{"compound": "amorphous indium gallium zinc oxide with an atomic ratio of In:Ga:Zn = 4:1:1", "system": "O atom (bonded to 4 In; to 3 In and 1 Zn without the defect; 2.35 Å from the defect) at an O vacancy with one H 2.6 Å away (charge -1; as H on metal; the missing O was bonded to 3 In and 1 Zn; the metals nearest to the vacant site are Ga at 1.7 Å, In at 1.7 Å, In at 2.5 Å, In at 2.9 Å and Zn at 3.2 Å)", "method": "r²SCAN", "remark": "not checked against measurements; a learned potential made the glass; metals trap two of the electrons, and in HSE06 such forms are almost never as stable as charge +1; without the cell's charged background, about 0.2 eV higher per unit of positive charge; with the core hole its sign may differ", "initial-state O 1s binding-energy shift (relative to its element's mean in the defect-free film) [eV]": -0.14, "initial-state O 1s binding-energy shift (relative to the same atom without the defect) [eV]": -0.21}
{"compound": "amorphous indium gallium zinc oxide with an atomic ratio of In:Ga:Zn = 1:2:1", "system": "O atom (bonded to 1 In, 1 Ga and 2 Zn; 3.25 Å from the defect) at interstitial H (charge -1; as H on metal; nearest metals Zn at 1.6 Å, Ga at 1.9 Å, Ga at 3.0 Å, Ga at 3.1 Å and Ga at 3.2 Å)", "method": "r²SCAN", "remark": "not checked against measurements; a learned potential made the glass; usually not the lowest form at this charge; without the cell's charged background, about 0.2 eV higher per unit of positive charge; with the core hole its sign may differ", "initial-state O 1s binding-energy shift (relative to its element's mean in the defect-free film) [eV]": 0.33, "initial-state O 1s binding-energy shift (relative to the same atom without the defect) [eV]": 0.22}
{"compound": "amorphous indium gallium zinc oxide with an atomic ratio of In:Ga:Zn = 2:1:1", "system": "O atom (neighbours Ga at 1.89 Å (which has 4 O), In at 2.14 Å (5 O), In at 2.15 Å (5 O); 2.33 Å from the defect) at an O vacancy with one H 3.7 Å away (charge -1; as H on metal; the missing O was bonded to 1 In, 1 Ga and 1 Zn; the metals nearest to the vacant site are In at 2.2 Å, In at 2.6 Å, Ga at 3.3 Å, Zn at 3.6 Å and Ga at 3.8 Å)", "method": "r²SCAN", "remark": "not checked against measurements; a learned potential made the glass; it may ionize in a larger cell; metals trap two of the electrons, and in HSE06 such forms are almost never as stable as charge +1; includes a lasting rearrangement of the glass; without the cell's charged background, about 0.2 eV higher per unit of positive charge; with the core hole its sign may differ", "initial-state O 1s binding-energy shift (relative to its element's mean in the defect-free film) [eV]": 0.33, "initial-state O 1s binding-energy shift (relative to the same atom without the defect) [eV]": 0.87}
{"compound": "amorphous indium-gallium oxide (3:1 In:Ga)", "system": "O atom (bonded to 3 In and 1 Ga; 2.69 Å from the defect) at an O vacancy holding one H (charge -1; as H on metal; the missing O was bonded to 2 In and 2 Ga; nearest metals Ga at 1.8 Å, In at 2.3 Å, In at 2.6 Å, Ga at 3.4 Å and Ga at 3.5 Å)", "method": "r²SCAN", "remark": "not checked against measurements; a learned potential made the glass; the structure isn't a minimum in HSE06; it may ionize in a larger cell; metals trap two of the electrons, and in HSE06 such forms are almost never as stable as charge +1; includes a lasting rearrangement of the glass; without the cell's charged background, about 0.2 eV higher per unit of positive charge; with the core hole its sign may differ", "initial-state O 1s binding-energy shift (relative to its element's mean in the defect-free film) [eV]": 0.00, "initial-state O 1s binding-energy shift (relative to the same atom without the defect) [eV]": 0.03}
{"compound": "amorphous indium-zinc oxide (1:3 In:Zn)", "system": "O atom (bonded to 1 In and 3 Zn; 3.18 Å from the defect) at an O vacancy holding one H (charge -1; as H on metal; the missing O was bonded to 1 In and 3 Zn; nearest metals Zn at 1.9 Å, Zn at 2.0 Å, Zn at 2.1 Å, In at 2.2 Å and Zn at 3.1 Å)", "method": "r²SCAN", "remark": "not checked against measurements; a learned potential made the glass; it may ionize in a larger cell; metals trap two of the electrons, and in HSE06 such forms are almost never as stable as charge +1; without the cell's charged background, about 0.2 eV higher per unit of positive charge; with the core hole its sign may differ", "initial-state O 1s binding-energy shift (relative to its element's mean in the defect-free film) [eV]": 0.34, "initial-state O 1s binding-energy shift (relative to the same atom without the defect) [eV]": 0.26}
{"compound": "amorphous indium-gallium oxide (1:1 In:Ga)", "system": "O atom (bonded to 3 Ga; 3.19 Å from the defect) at interstitial H (charge +1; as a hydroxyl; nearest metals Ga at 2.4 Å, Ga at 2.5 Å, Ga at 2.5 Å, Ga at 2.6 Å and In at 3.2 Å)", "method": "r²SCAN", "remark": "not checked against measurements; a learned potential made the glass; without the cell's charged background, about 0.2 eV higher per unit of positive charge; with the core hole its sign may differ", "initial-state O 1s binding-energy shift (relative to its element's mean in the defect-free film) [eV]": 0.05, "initial-state O 1s binding-energy shift (relative to the same atom without the defect) [eV]": 0.04}
{"compound": "a-InGaZnO4 (low density, 5.24 g/cc)", "system": "O atom (bonded to 1 In and 2 Zn; to 1 In, 1 Ga and 2 Zn without the defect; 3.46 Å from the defect) at an O vacancy with one H 3.1 Å away (charge -1; as H on metal; the missing O was bonded to 1 In, 2 Ga and 1 Zn; the metals nearest to the vacant site are Zn at 1.6 Å, In at 2.0 Å, Ga at 2.3 Å, In at 3.2 Å and Ga at 3.4 Å)", "method": "r²SCAN", "remark": "not checked against measurements; a learned potential made the glass; it may ionize in a larger cell; metals trap two of the electrons, and in HSE06 such forms are almost never as stable as charge +1; without the cell's charged background, about 0.2 eV higher per unit of positive charge; with the core hole its sign may differ", "initial-state O 1s binding-energy shift (relative to its element's mean in the defect-free film) [eV]": -1.03, "initial-state O 1s binding-energy shift (relative to the same atom without the defect) [eV]": -0.77}
{"compound": "amorphous In-Ga oxide (In:Ga = 1:2)", "system": "O atom (bonded to 3 Ga; 3.18 Å from the defect) at an O vacancy holding one H (charge -1; as H on metal; the missing O was bonded to 2 In and 1 Ga; nearest metals In at 1.9 Å, In at 1.9 Å, Ga at 1.9 Å, In at 3.3 Å and Ga at 3.5 Å)", "method": "r²SCAN", "remark": "not checked against measurements; a learned potential made the glass; metals trap two of the electrons, and in HSE06 such forms are almost never as stable as charge +1; without the cell's charged background, about 0.2 eV higher per unit of positive charge; with the core hole its sign may differ", "initial-state O 1s binding-energy shift (relative to its element's mean in the defect-free film) [eV]": 0.01, "initial-state O 1s binding-energy shift (relative to the same atom without the defect) [eV]": -0.10}